{"compound": "pyrite-type zinc diselenide", "space_group": "Pa3̄", "system": "p-type conduction", "method": "HSE06 + spin-orbit coupling", "max. power factor/τ (T = 300 K) [×10¹⁰ W/(m K² s)]": 17, "max. power factor/τ (T = 600 K) [×10¹⁰ W/(m K² s)]": 43, "max. power factor/τ (T = 900 K) [×10¹⁰ W/(m K² s)]": 68}
{"compound": "TiSnNbO₆", "space_group": "P3̄1c", "system": "at 300 K", "method": "r2SCAN+U", "phonon frequency at which cumulative κ_lat reaches 50% of the total [cm-1]": 69, "phonon frequency at which cumulative κ_lat reaches 90% of the total [cm-1]": 215}
{"compound": "CeSiO4", "space_group": "I41/amd", "system": "electrons", "method": "r2SCAN + spin-orbit coupling", "remark": "The undoped crystal's own electrons and holes change the coefficient by 10 μV/K or more up to 10¹⁸ per cm³ at 900 K, and the second set's often at heavier doping and lower temperature too. Those values hang on the gap, and on giving electrons and holes the same relaxation time. r2SCAN usually makes a gap too narrow. HSE06 gives these bands a gap of 3.09 eV; The electrons are so heavy that they may hop rather than move in bands, which the calculation assumes", "S (600 K, doping 1e+18 cm⁻³) [μV/K]": -899, "S (600 K, doping 1e+19 cm⁻³) [μV/K]": -701, "S (600 K, doping 1e+20 cm⁻³) [μV/K]": -502, "S (600 K, doping 1e+21 cm⁻³) [μV/K]": -303}
{"compound": "SiSF₂", "space_group": "Pnna", "method": "r2SCAN+rVV10", "remark": "has imaginary modes", "minimum phonon frequency (negative if imaginary) [cm-1]": -26, "frequency of the highest phonon mode [cm-1]": 975, "maximum ω_LO(Γ) [cm-1]": 975}
{"compound": "BaMg₂(AsO₄)₂", "space_group": "R3̄", "method": "DFT (r2SCAN)", "electronic dielectric constant": 2.99, "ε_ionic": 7.19, "refractive index n": 1.73, "double refraction": 0.016, "reflectance R (hν < E_g)": 0.071, "electronic dipole polarizability [Å³ per formula unit]": 16.1}
{"compound": "CuMg₂InSe₄", "space_group": "Cm", "method": "r2SCAN + spin-orbit coupling", "remark": "The undoped crystal's own electrons and holes change the coefficient by 10 μV/K or more up to 10¹⁸ per cm³ at 300 K, up to 10¹⁹ at 600 K and up to 10²⁰ at 900 K, and the second set's often at heavier doping and lower temperature too. Those values, of which some even have their sign reversed, hang on the gap, and on giving electrons and holes the same relaxation time. r2SCAN usually makes a gap too narrow. HSE06 gives these bands a gap of 1.02 eV", "zero-doping Seebeck coefficient at 300 K in the third most conductive principal direction [μV/K]": -446, "zero-doping Seebeck coefficient at 600 K in the third most conductive principal direction [μV/K]": -237, "zero-doping Seebeck coefficient at 900 K in the third most conductive principal direction [μV/K]": -172}
{"compound": "MgCd2ZnTe4", "space_group": "I-4", "method": "r2SCAN+rVV10 and r2SCAN", "⟨ħω_LO⟩ [meV]": 23}
{"compound": "Cu₂Ga₂TeS₃", "space_group": "C2", "method": "DFT (r2SCAN)", "thermal-expansion term (dE_g/dT)_TE at 300 K [meV/K]": -0.06, "lattice expansion contribution to the zero-point renormalization of the band gap [meV]": -21, "ΔE_g(300 K) from thermal expansion (incl. zero-point) [meV]": -26}